Relaxed structures from a DFT study of Bi on P's site at the P core of the 30° Shockley partial in InP (F-43m)

They can include metastable forms and reference structures, such as a clean host or a free molecule. Learned potentials proposed many of the starting structures, and made any amorphous part.

The defect in the dipole's cell (BiIn288P287), relaxed in r2SCAN:
576
Lattice="22.3452 -20.4671 0.9988 21.172 20.4671 -0.9253 0 0 16.707" pbc="T T T"
P 13.007 9.8 -0.409
In 27.552 7.214 -0.257
P 27.513 9.769 -0.257
In 15.437 10.638 -0.277
In 29.909 10.635 -0.342
P 17.904 6.396 -0.23
P 25.145 6.372 -0.197
In 20.322 7.232 -0.195
P 20.288 9.787 -0.208
In 22.701 10.631 -0.203
P 15.466 13.197 -0.25
P 22.698 13.188 -0.162
In 17.89 14.045 -0.172
In 25.103 14.039 -0.197
In 25.223 3.817 -0.138
P 17.96 16.601 -0.077
P 25.133 16.596 -0.11
In 20.382 17.47 -0.054
In 22.948 0.415 0.02
P 13.554 -0.463 0.079
In 27.998 -2.979 0.233
In 13.53 -3.025 0.298
P 30.529 -7.227 0.39
P 32.974 -3.741 0.367
In 11.187 -6.593 0.463
In 32.948 -6.32 0.482
P 11.216 -4.081 0.469
P 8.738 -7.291 0.623
In 6.352 -2.992 0.753
In 35.414 -2.928 0.849
P 6.374 -0.419 0.865
In 4.032 0.464 0.971
P 42.951 -0.439 1.102
In 40.559 0.425 1.169
P 4.397 3.002 1.248
P 35.616 -0.397 1.281
In 6.842 3.858 1.296
P 6.916 6.41 1.417
In 35.925 3.882 1.52
P 35.971 6.432 1.559
In 9.36 7.211 1.615
P 11.951 3.004 1.723
P 33.52 3.125 1.689
In 31.148 7.282 1.703
P 31.131 9.828 1.731
In 11.795 10.678 1.663
Bi 9.997 -0.575 1.797
In 14.357 3.893 1.84
P 14.268 6.435 1.762
P 28.764 6.383 1.827
In 16.694 7.256 1.849
P 16.663 9.807 1.823
In 26.303 10.605 1.84
P 19.19 2.978 1.95
In 28.828 3.823 1.887
P 21.525 6.375 1.902
In 23.936 7.216 1.892
P 23.895 9.769 1.883
In 19.083 10.644 1.88
P 19.094 13.2 1.92
P 26.279 13.156 1.879
In 21.507 14.05 1.937
P 31.262 -0.455 1.977
P 26.429 2.968 1.955
In 21.603 3.821 1.966
P 21.562 16.607 2.031
In 23.971 17.474 2.002
P 24.18 -0.441 2.106
In 19.358 0.428 2.126
In 26.58 0.414 2.069
P 16.958 -0.423 2.172
In 12.535 0.55 2.158
P 19.526 -17.483 2.3
In 21.93 -16.617 2.253
P 22.005 -14.06 2.337
In 24.419 -13.207 2.343
In 21.995 -6.391 2.338
P 21.93 -3.836 2.259
In 17.105 -2.977 2.293
In 24.343 -2.992 2.268
In 33.506 0.659 2.332
In 17.2 -13.194 2.399
P 17.202 -10.639 2.426
P 24.444 -10.649 2.372
In 19.61 -9.793 2.376
In 26.864 -9.801 2.416
P 19.584 -7.237 2.355
P 26.855 -7.244 2.383
In 14.75 -6.407 2.444
P 14.71 -3.847 2.398
P 29.232 -3.838 2.354
In 31.652 -2.951 2.392
In 29.278 -6.394 2.458
In 9.95 -3.323 2.538
P 31.728 -10.682 2.56
In 12.378 -9.83 2.564
P 12.358 -7.281 2.602
P 34.162 -7.216 2.598
In 7.506 -6.488 2.723
In 36.597 -6.397 2.827
P 7.512 -3.946 2.793
P 36.656 -3.839 2.919
In 7.585 0.541 2.921
In 39.101 -3.009 3.019
P 2.965 -0.432 3.1
P 39.365 -0.46 3.239
In 0.576 0.436 3.162
In 36.975 0.371 3.35
P 8.086 3.009 3.406
P 37.097 2.955 3.572
In 10.586 3.723 3.746
P 10.58 6.312 3.728
In 34.776 7.261 3.664
In 32.38 3.983 3.806
P 32.346 6.511 3.796
In 12.998 7.221 3.835
P 13.004 9.793 3.772
In 29.927 10.644 3.835
In 27.558 7.23 3.917
P 27.524 9.785 3.92
In 15.431 10.641 3.902
P 15.453 13.203 3.929
P 15.545 2.978 3.967
P 30.036 2.965 3.963
In 17.97 3.826 4.026
In 25.222 3.821 4.036
P 17.896 6.382 3.95
P 25.153 6.377 3.978
In 20.315 7.226 3.986
P 20.287 9.783 3.97
In 22.701 10.632 3.976
P 22.707 13.191 4.016
In 17.879 14.044 4.011
In 25.116 14.045 3.983
In 30.124 0.386 4.105
P 22.82 2.97 4.061
P 17.939 16.6 4.114
P 25.17 16.607 4.067
In 20.359 17.466 4.129
P 27.734 -0.452 4.195
P 20.591 -0.437 4.202
In 22.984 0.419 4.185
P 23.124 -17.473 4.34
In 25.543 -16.608 4.343
In 20.723 -2.988 4.342
In 15.736 0.433 4.26
In 18.314 -16.629 4.397
P 25.626 -14.051 4.436
In 20.795 -13.208 4.431
P 23.208 -7.242 4.433
In 18.379 -6.395 4.446
P 18.32 -3.84 4.374
P 25.564 -3.845 4.375
In 27.984 -2.994 4.417
P 13.309 -0.425 4.399
P 18.389 -14.066 4.473
In 28.048 -13.198 4.501
P 20.813 -10.648 4.462
P 28.089 -10.638 4.517
In 16.002 -9.801 4.525
In 23.226 -9.799 4.457
P 15.976 -7.248 4.515
In 25.627 -6.4 4.46
P 32.988 -3.729 4.541
In 13.493 -2.988 4.468
P 13.605 -10.664 4.62
In 30.518 -9.792 4.628
P 30.532 -7.22 4.566
In 11.135 -6.416 4.694
In 32.952 -6.311 4.657
P 11.099 -3.837 4.735
P 8.735 -7.271 4.802
In 6.414 -3.02 4.919
In 35.454 -2.971 5.02
P 6.641 -0.45 5.072
In 33.593 0.651 5.13
In 4.223 0.437 5.174
P 42.874 -0.441 5.293
In 40.485 0.428 5.372
P 4.425 2.992 5.424
P 35.837 -0.474 5.483
In 6.853 3.864 5.492
P 6.92 6.415 5.599
In 35.952 3.889 5.677
P 35.98 6.437 5.739
In 9.362 7.214 5.786
In 11.794 10.68 5.839
P 11.84 2.889 5.922
P 33.565 3.101 5.862
P 14.23 6.361 5.942
In 31.141 7.29 5.903
P 31.131 9.832 5.917
In 14.278 3.796 6.025
In 28.817 3.828 6.029
P 28.758 6.387 6.001
In 16.658 7.218 6.024
P 16.647 9.778 5.996
In 26.312 10.618 6.016
P 19.202 2.978 6.126
P 26.421 2.969 6.129
In 21.613 3.825 6.143
P 21.532 6.379 6.078
In 23.943 7.221 6.066
P 23.904 9.777 6.06
In 19.07 10.626 6.055
P 19.089 13.184 6.093
P 26.298 13.173 6.061
In 21.502 14.042 6.11
P 31.47 -0.383 6.18
P 21.561 16.6 6.198
In 23.969 17.473 6.167
P 17.012 -0.44 6.302
P 24.154 -0.445 6.298
In 19.397 0.43 6.274
In 26.543 0.415 6.269
In 21.916 -16.614 6.432
P 21.928 -3.839 6.445
In 24.34 -2.995 6.449
P 19.508 -17.48 6.477
P 21.999 -14.056 6.514
In 24.412 -13.197 6.522
P 24.445 -10.639 6.548
P 19.583 -7.237 6.539
In 21.995 -6.394 6.518
P 14.721 -3.86 6.533
P 29.259 -3.815 6.528
In 17.114 -2.995 6.456
In 17.208 -13.191 6.574
P 17.205 -10.637 6.609
In 19.612 -9.793 6.556
In 26.866 -9.792 6.597
P 26.865 -7.233 6.56
In 14.767 -6.416 6.606
In 29.29 -6.377 6.634
In 31.681 -2.907 6.568
In 12.113 0.409 6.561
P 31.728 -10.679 6.735
In 12.384 -9.852 6.71
P 12.379 -7.308 6.718
P 34.159 -7.215 6.776
In 7.528 -6.458 6.908
In 9.925 -3.114 6.923
In 36.593 -6.401 7.018
P 7.525 -3.909 7.006
P 36.642 -3.845 7.127
In 39.08 -2.994 7.208
P 2.964 -0.431 7.22
In 0.578 0.44 7.292
In 7.67 0.459 7.255
P 39.304 -0.443 7.461
In 36.913 0.45 7.605
P 8.082 2.977 7.585
P 9.928 -0.63 7.733
P 37.098 3.004 7.762
In 34.766 7.265 7.842
In 10.557 3.748 7.94
P 10.573 6.326 7.905
P 13.004 9.79 7.946
In 32.366 3.898 7.954
P 32.355 6.452 7.963
In 12.996 7.218 8.008
In 29.911 10.639 8.015
P 15.558 2.976 8.136
P 30 2.999 8.128
P 17.896 6.388 8.123
In 27.553 7.218 8.098
P 20.285 9.783 8.146
P 27.516 9.774 8.098
In 15.433 10.631 8.078
P 15.463 13.191 8.105
In 30.18 0.452 8.209
P 22.82 2.969 8.243
In 17.973 3.837 8.193
In 25.225 3.819 8.217
P 25.147 6.374 8.157
In 20.316 7.228 8.16
In 22.698 10.628 8.151
P 22.698 13.185 8.193
In 17.886 14.041 8.184
In 25.104 14.034 8.159
P 25.126 16.59 8.245
P 27.787 -0.436 8.341
P 17.956 16.597 8.278
In 20.376 17.468 8.303
P 20.558 -0.434 8.396
In 15.866 0.443 8.384
In 22.957 0.416 8.377
P 23.125 -17.472 8.509
In 25.545 -16.607 8.511
In 20.712 -2.986 8.522
P 13.529 -0.485 8.483
In 18.326 -16.619 8.584
P 25.625 -14.051 8.607
In 20.798 -13.204 8.611
P 20.819 -10.646 8.64
In 23.231 -9.796 8.636
P 23.216 -7.239 8.61
In 18.37 -6.394 8.628
In 25.634 -6.392 8.636
P 18.306 -3.837 8.559
P 25.578 -3.837 8.55
In 13.553 -3.042 8.643
In 27.998 -2.98 8.586
P 18.393 -14.059 8.654
In 28.05 -13.203 8.683
P 28.087 -10.642 8.697
In 15.99 -9.801 8.704
P 15.964 -7.244 8.699
P 30.527 -7.225 8.744
P 32.973 -3.741 8.721
P 13.585 -10.648 8.804
In 30.516 -9.797 8.804
In 11.18 -6.577 8.839
In 32.947 -6.319 8.836
P 11.232 -4.059 8.849
P 8.739 -7.286 8.978
In 6.343 -3.007 9.101
In 35.412 -2.928 9.203
P 6.383 -0.443 9.241
In 4.05 0.474 9.358
P 42.937 -0.441 9.463
In 40.548 0.426 9.525
P 35.614 -0.397 9.633
P 4.402 3.008 9.606
In 6.856 3.836 9.671
P 6.919 6.393 9.78
In 35.926 3.878 9.873
P 35.974 6.427 9.913
P 9.973 -0.641 9.981
P 33.521 3.123 10.043
In 9.357 7.21 9.969
In 11.793 10.674 10.016
P 11.893 2.922 10.065
P 14.245 6.384 10.114
In 31.149 7.283 10.057
P 31.133 9.83 10.086
In 14.305 3.827 10.192
In 28.83 3.825 10.241
P 28.765 6.385 10.181
In 16.671 7.229 10.202
In 23.94 7.224 10.245
P 16.654 9.786 10.176
P 23.905 9.78 10.236
In 19.074 10.633 10.234
In 26.314 10.626 10.193
P 26.306 13.182 10.231
P 31.262 -0.455 10.331
P 19.19 2.977 10.301
P 26.432 2.97 10.309
In 21.603 3.823 10.318
P 21.528 6.378 10.255
P 19.09 13.19 10.274
In 21.504 14.044 10.291
In 26.585 0.416 10.423
P 21.559 16.601 10.385
In 23.969 17.468 10.358
P 16.962 -0.429 10.526
P 24.187 -0.441 10.461
In 12.246 0.408 10.479
In 19.36 0.428 10.48
In 21.926 -16.616 10.611
P 21.934 -3.838 10.616
In 17.11 -2.983 10.648
In 24.346 -2.992 10.622
P 19.522 -17.482 10.656
P 22.001 -14.058 10.693
In 24.415 -13.205 10.701
P 24.442 -10.647 10.728
In 19.612 -9.795 10.73
P 19.588 -7.24 10.712
P 26.854 -7.242 10.739
In 21.998 -6.392 10.692
P 29.232 -3.838 10.709
In 31.651 -2.951 10.746
In 33.505 0.658 10.687
In 17.201 -13.195 10.752
P 17.205 -10.641 10.781
In 26.861 -9.799 10.776
In 14.759 -6.411 10.797
In 29.277 -6.394 10.813
P 14.718 -3.854 10.755
In 9.964 -3.11 10.827
P 31.725 -10.682 10.913
In 12.381 -9.834 10.917
P 12.367 -7.286 10.954
P 34.16 -7.218 10.952
In 7.534 -6.436 11.075
P 7.559 -3.883 11.138
In 36.594 -6.399 11.181
In 7.817 0.428 11.167
P 36.653 -3.841 11.273
In 39.098 -3.01 11.373
P 2.95 -0.438 11.453
In 0.566 0.439 11.516
P 39.358 -0.462 11.594
In 36.97 0.37 11.705
P 8.138 2.929 11.739
P 37.095 2.954 11.928
In 34.778 7.257 12.016
In 10.597 3.733 12.094
P 10.585 6.315 12.078
P 32.347 6.511 12.148
P 13.006 9.789 12.123
In 32.38 3.983 12.159
In 13.003 7.217 12.184
In 29.927 10.655 12.187
P 15.536 2.974 12.316
P 30.037 2.965 12.316
P 17.892 6.377 12.302
P 25.154 6.38 12.33
In 20.312 7.224 12.338
In 27.559 7.236 12.27
P 20.288 9.782 12.322
P 27.525 9.792 12.273
In 15.431 10.639 12.254
In 22.702 10.633 12.328
P 15.453 13.2 12.281
In 25.123 14.05 12.334
P 22.821 2.972 12.413
In 17.962 3.821 12.375
In 25.223 3.824 12.388
P 22.714 13.193 12.368
In 17.878 14.042 12.364
P 25.184 16.611 12.416
In 22.988 0.421 12.537
In 30.124 0.386 12.46
P 17.938 16.598 12.467
In 20.357 17.464 12.482
P 27.735 -0.452 12.55
P 20.597 -0.437 12.551
In 15.682 0.429 12.572
P 23.125 -17.472 12.694
In 25.546 -16.608 12.702
P 18.321 -3.841 12.731
P 25.565 -3.844 12.731
In 20.723 -2.989 12.697
P 13.254 -0.443 12.685
In 18.311 -16.628 12.753
P 18.387 -14.066 12.829
P 25.626 -14.051 12.791
In 20.793 -13.207 12.787
P 20.812 -10.648 12.818
In 23.225 -9.798 12.812
P 23.208 -7.241 12.79
In 18.381 -6.396 12.801
In 25.626 -6.398 12.816
In 13.483 -2.996 12.82
In 27.985 -2.994 12.772
In 28.051 -13.206 12.859
P 28.089 -10.644 12.872
In 16.004 -9.801 12.88
P 15.979 -7.248 12.872
P 30.531 -7.222 12.92
P 32.987 -3.73 12.895
P 13.609 -10.668 12.971
In 30.517 -9.794 12.982
In 11.123 -6.385 13.012
In 32.951 -6.312 13.01
P 11.073 -3.801 13.018
P 8.733 -7.258 13.155
In 6.424 -2.996 13.267
P 6.691 -0.434 13.34
In 35.452 -2.971 13.374
In 4.26 0.435 13.482
In 33.592 0.651 13.485
P 42.864 -0.443 13.644
In 40.478 0.429 13.725
P 35.835 -0.475 13.839
P 4.442 2.987 13.772
In 6.886 3.818 13.826
P 6.933 6.382 13.941
In 35.951 3.89 14.032
P 35.979 6.438 14.095
In 9.365 7.209 14.139
P 33.564 3.102 14.217
In 11.794 10.679 14.189
P 11.862 2.908 14.264
P 14.238 6.371 14.295
In 31.141 7.292 14.254
P 16.651 9.783 14.349
P 31.13 9.835 14.265
In 14.291 3.809 14.381
In 28.816 3.829 14.382
P 21.532 6.379 14.429
P 28.758 6.388 14.352
In 16.665 7.224 14.377
In 23.943 7.222 14.419
P 23.904 9.778 14.412
In 19.073 10.629 14.408
In 26.312 10.62 14.371
P 19.093 13.187 14.445
P 26.298 13.175 14.414
P 31.47 -0.383 14.535
P 19.201 2.979 14.474
P 26.42 2.969 14.482
In 21.611 3.825 14.493
In 21.506 14.044 14.461
P 21.568 16.602 14.549
In 23.977 17.475 14.514
P 16.998 -0.436 14.61
In 19.386 0.429 14.611
In 26.542 0.416 14.623
P 24.153 -0.445 14.652
P 19.507 -17.48 14.831
In 21.915 -16.613 14.786
P 21.927 -3.838 14.8
In 17.101 -2.988 14.804
In 24.339 -2.994 14.804
In 12.114 0.414 14.84
P 21.997 -14.056 14.869
In 17.206 -13.19 14.93
In 24.411 -13.196 14.875
P 24.445 -10.639 14.902
In 19.611 -9.791 14.911
In 26.866 -9.791 14.949
P 19.582 -7.236 14.896
P 26.865 -7.232 14.914
In 21.993 -6.393 14.874
P 14.705 -3.852 14.893
P 29.259 -3.815 14.882
In 31.681 -2.907 14.922
P 17.204 -10.636 14.965
P 12.371 -7.301 15.036
In 14.759 -6.41 14.956
In 29.29 -6.377 14.988
P 31.729 -10.684 15.087
In 12.381 -9.845 15.05
P 34.159 -7.216 15.127
In 9.928 -3.121 15.226
In 7.525 -6.449 15.266
In 36.593 -6.4 15.369
P 7.523 -3.901 15.358
P 36.643 -3.845 15.48
P 2.972 -0.429 15.529
In 39.08 -2.994 15.561
In 0.584 0.44 15.629
In 7.674 0.457 15.552
P 9.945 -0.627 15.837
P 39.303 -0.442 15.817
P 8.1 2.971 15.946
In 36.913 0.451 15.96
P 37.097 3.005 16.116
In 34.763 7.273 16.195
In 10.581 3.749 16.285
In 32.365 3.9 16.307
P 10.581 6.328 16.26
P 32.354 6.454 16.315
In 13.002 7.23 16.358
P 15.571 2.985 16.491
P 29.999 2.999 16.481
In 17.983 3.844 16.545
In 30.179 0.452 16.563
P 22.816 2.968 16.595
P 20.544 -0.431 16.741
P 27.786 -0.435 16.695
In 15.893 0.445 16.709
P 23.13 -17.473 16.857
In 18.326 -16.618 16.938
In 25.552 -16.61 16.856
P 18.296 -3.831 16.908
P 25.577 -3.837 16.904
In 20.704 -2.984 16.873
P 18.392 -14.058 17.008
P 25.629 -14.053 16.954
In 20.798 -13.204 16.966
In 28.055 -13.21 17.017
P 20.819 -10.646 16.994
P 28.089 -10.647 17.042
In 23.231 -9.796 16.99
P 23.216 -7.239 16.965
In 18.363 -6.389 16.98
In 25.633 -6.392 16.99
In 15.985 -9.796 17.057
P 15.955 -7.238 17.051
P 13.578 -10.638 17.152
In 30.517 -9.799 17.156
